Computed values

With PBE+D3, we obtain for AlBNP (R3m) (+4.5% shear strain between [1-100] and [0001]) a calculated energy band gap of 0.55 eV.
With PBEsol, we obtain for Ta₃W (P4/mmm) a volume of 17.1 Å^3/atom.